Crystal & Symmetry & System & Theory & Remark & Result \\
\hline
Ge2SiN4 & I-42d & +1% biaxial strain in the (001) plane & DFT-LDA & doubtful & hole mass (harmonic mean over directions) 1.426 m_e \\
rhombohedral Mg$_3$Cd$_5$Se$_2$Te$_6$ & R3m & - & PET-OMat-S (machine-learned potential) & - & volume 33.9 Å³ per atom \\
Ba4Hf2ZrTiO12 & I4mm & -1.5% uniaxial strain along [100] & revPBE & doubtful & hole mass (harmonic mean over directions) 1.285 m_e \\
trigonal W$_2$S$_3$Se & P3m1 & -0.5% biaxial strain parallel to (0001) & PBE+D3(BJ) & - & lowest optical phonon at the zone centre (negative if imaginary) 28.89 cm⁻¹; mean electronic relative permittivity 12.05; long-wavelength refractive index (mean over directions) 3.471 \\